Calculated properties

TaNbN2 in P321, #150, neutral V_N (next to 3 Nb and 2 Ta), 36-atom cell | r²SCAN+rVV10 | density of states within about 0.4 eV of the Fermi energy 0.203 states/eV per atom
Pd3AuCu4Sn4 in I4mm, #107 | OFR2 (remark: doubtful) | density of states within about 0.4 eV of the Fermi energy 0.416 states/eV per atom
K2SCl6 in Fm-3m, #225, neutral V_Cl, 36-atom cell | hybrid DFT (HSE06) | calculated max. energy gap near E_F 1.927 eV | calculated E_LUMO − E_HOMO 1.927 eV | total magnetic moment per cell 1 μ_B | maximum local spin moment 0.371 μ_B
Ca5Ge3 in I4/mcm, #140 | AM05 | density of states within about 0.4 eV of the Fermi energy 0.529 states/eV per atom
Ga4AlAsSb4 in R3m, #160 | BEEF-vdW | density of states within about 0.4 eV of the Fermi energy 0.051 states/eV per atom
RbScGaF7 in Amm2 | SevenNet-l3i5 (machine-learned potential) | mean atomic volume 14.0 A^3/atom
V3C in Cmcm, #63, S_C, 1 in 6 | r²SCAN+rVV10 | substitutional energy -0.73 eV
(1 0 1) CaY4Pt5 surface in P4/mmm, #123, 13.5 Å film | r²SCAN+SOC | WF 3.66 eV
(1 0 1) YB4 surface in P4/mbm, #127, 6.9 Å film | optB88-vdW (remark: doubtful: it includes the strain energy of another functional's geometry) | surface energy γ 2.59 J/m^2
(11-20) Ca4In3 surface in R-3, #148, 14.5 Å film | DFT-PBEsol | surface energy γ 0.74 J/m^2
Mg15Sc in P-6m2, Li substituting for Mg (site 3 of 5), 1 in 45 | DFT (r2SCAN) | density of states within about 0.4 eV of the Fermi energy 0.451 states/eV per atom
AgIrTe2 in R-3m, #166 | GW (G0W0@HSE06) (remark: doubtful: the step to a band edge, which was taken from another method's bands, may not hold here) | calculated VBM–CBM gap 1.04 eV
(0 0 1) ScTi2Sb surface in Cmcm, #63, 8.0 Å film | DFT (r2SCAN) | density of states within about 0.2 eV of the Fermi energy 1.248 states/eV per atom
(11-20) HfNbCS surface in P-6m2, #187, 8.3 Å film | DFT (r2SCAN) | WF 3.71 eV
SrRuCoAs2 in I-4m2, K substituting for Sr, 1 in 5 | hybrid DFT (HSE06) | density of states within about 0.4 eV of the Fermi energy 0.244 states/eV per atom
(10-10) Ga5AlN3As3 surface in P31m, #157, 10.7 Å film | PET-MAD-S 1.6 (machine-learned potential) | surface energy γ -0.12 J/m^2
Heusler MnFe2Si, Bi_Si, 1 in 8 | DFT (r2SCAN) (remark: doubtful: the cells may be in different spin or electronic states, so their differences needn't come from the stated change) | density of states within about 0.4 eV of the Fermi energy 0.630 states/eV per atom | electron spin polarization in an energy window around E_F 80.51 % | total magnetic moment per cell 25 μ_B | maximum local spin moment 3.010 μ_B
FeCoPt6 in Fm-3m, #225 | MACE-MPA-0 (machine-learned potential) | mean atomic volume 14.8 A^3/atom
BaSr3Sn2Te6 in P1, #1 | PET-MAD-S 1.6 (machine-learned potential) | Voigt–Reuss–Hill shear modulus 19.59 GPa | isotropic Young's modulus in the Voigt–Reuss–Hill (VRH) scheme 48.36 GPa | frequency of the highest optical mode at Γ in the computed cell 141.1 cm^-1 | mixing energy relative to Ba2SnTe3 and Sr2SnTe3 in the C2/c structure 6.748 meV atom⁻¹ | Hill-averaged Poisson ratio 0.234 | polycrystalline longitudinal sound velocity 3.288 km s⁻¹
FeNi7 in P4/mmm, #123, neutral Fe_Ni (site 3 of 3), 32-atom cell | r²SCAN+rVV10 | density of states within about 0.4 eV of the Fermi energy 0.860 states/eV per atom | electron spin polarization in an energy window around E_F -67.18 % | total magnetic moment per cell 34.36 μ_B | maximum local spin moment 3.168 μ_B
Zn3Al2Zr3N8 in Cm, #8, C_N (site 5 of 6), 1 in 16 | DFT (r2SCAN) | a 11.46 Å | b 6.859 Å | cell length c 5.266 Å | average distance from the dopant site to its 4 nearest neighbors 2.008 Å | relative change in mean atomic volume 0.628 %
Ru2Pt3 in R-3m, #166 | MACE-MPA-0 (machine-learned potential) | Voigt–Reuss–Hill shear modulus 102.3 GPa | isotropic Young's modulus in the Voigt–Reuss–Hill (VRH) scheme 273.5 GPa | elastic modulus C11 491.5 GPa | elastic modulus C12 203.2 GPa | elastic modulus C13 174.3 GPa | elastic modulus C33 436.8 GPa
In3GaAl3As7 in Imm2, neutral As vacancy (site 6 of 7), 28-atom cell, from the pure elements | optB88-vdW (remark: doubtful: it includes the strain energy of another functional's geometry) | ΔE_f 2.36 eV
YScZn6 in P4/mmm, #123 | BLYP | density of states within about 0.4 eV of the Fermi energy 0.310 states/eV per atom